Simulation summary

tetragonal TiGeO<sub>4</sub> [P-42<sub>1</sub>m, no. 113] was studied in r2SCAN, where its density equals 5.152 g/cm³, its mean distance to the nearest neighbour equals 1.903 Å, its lattice constant a equals 4.496 Å, its lattice constant c equals 5.884 Å and its mean distance from the Ti site to its 6 nearest neighbours equals 1.958 Å.
Within r2SCAN, tetragonal Pt<sub>3</sub>Cr [I4/mmm, no. 139] (AFM ↑↑↓↓) is found to have a magnetic moment of 0.00 μB per atom. As measured, Pt3Cr (Cu3Au type, Pm-3m) has a saturation moment per atom of 0.545 μB (0 K, ordered state).
cubic CuCoP [F-43m, no. 216] was studied in HSE06 (remark: doubtful: it includes the strain energy of another functional's geometry), where its formation energy equals 0.06 eV per atom.
Within PBEsol+SOC, ScNi4Cu [F-43m] is found to have a density of states within about 0.2 eV of the Fermi level of 1.040 states/eV per atom.
Within LDA, Na3Al3Ga2N6 [P-6] is found to have a density of states within about 0.4 eV of the Fermi level of 0.216 states/eV per atom.
CoAg4Cu3 [Pm] was studied in PBEsol, where its volume equals 14.0 Å³ per atom.
trigonal Bi<sub>4</sub>As<sub>2</sub>Se<sub>3</sub> [P-3m1, no. 164] (+0.75% uniaxial strain parallel to [1-100]) was studied in HSE06+D3, where its mean transverse strain equals -0.215 %.
Within GFN1-xTB (tight binding), trigonal Sn<sub>6</sub>GeSi<sub>5</sub> [P3m1, no. 156] (remark: without LO-TO splitting) is found to have a highest zone-center phonon of 426 cm⁻¹.
body-centered cubic V (+0.75% uniaxial strain parallel to [111]) was studied in HSE06, where its density of states within about 0.2 eV of the Fermi level equals 1.304 states/eV per atom, its mean Fermi velocity equals 5.278 10⁵ m/s, its energy relative to the unstrained cell equals -0.321 meV/atom and its uniaxial stress, positive in tension equals -0.621 GPa.
monoclinic MgNa<sub>4</sub>Si<sub>2</sub>Se<sub>6</sub> [C2, no. 5] (-3% strain along the [100] axis, no transverse cell relaxation) was studied in PBEsol (remark: doubtful), where its hole mass (harmonic mean over directions) equals 1.189 m_e.
Within r2SCAN-L, tetragonal V<sub>2</sub>Sb [I4/mmm, no. 139] is found to have a density of states within about 0.2 eV of the Fermi level of 1.006 states/eV per atom and a mean Fermi velocity of 3.197 10⁵ m/s.
Within SCAN, KNbSe3 [Pm-3m] is found to have a density of states within about 0.2 eV of the Fermi level of 0.449 states/eV per atom.
Within PBEsol+DMFT, cubic NbO [Pm-3m, no. 221] is found to have a largest lasting moment of a d shell in the paramagnet of 0.123 μB, a largest instantaneous moment of a d shell of 1.580 μB and a mass enhancement of the quasiparticles of 1.133.
tetragonal AlNaTe<sub>2</sub> [I-42d, no. 122] was studied in PET-OMat-S (machine-learned potential) (remark: doubtful: it relaxed to a cell whose proportions differ from the given one's by over 8%; without LO-TO splitting), where its highest zone-center phonon equals 317 cm⁻¹.
rhombohedral SnIn<sub>2</sub>SrO<sub>6</sub> [R-3, no. 148] (+0.5% isotropic strain within the (0001) plane) was studied in HSE06 (remark: doubtful), where its hole mass (harmonic mean over directions) equals 1.753 m_e.
Within r2SCAN, monoclinic Bi<sub>2</sub>Ba<sub>2</sub>O<sub>5</sub> [P2<sub>1</sub>/c, no. 14] (at a pressure of 3 GPa) is found to have an electron effective mass of 0.55 electron masses.